HFeO2 [P-1] by DFT-PBEsol -> hole effective mass (harmonic mean over directions) 1.044 mₑ, max. atomic spin moment ms 3.625 μ_B; vs lab value: HFeO2 (α (goethite), Pnma): ordered moment = 4 μB (for Fe)
PbSnZr2O6 [P4/mmm] by DFT-PBE (remark: doubtful) -> hole effective mass (harmonic mean over directions) 0.459 mₑ
yttria [Pbcn] by LAK (remark: doubtful) -> hole effective mass (harmonic mean over directions) 2.001 mₑ
AlSc3O6 [R3] by DFT-PBE (remark: doubtful) -> hole effective mass (harmonic mean over directions) 1.436 mₑ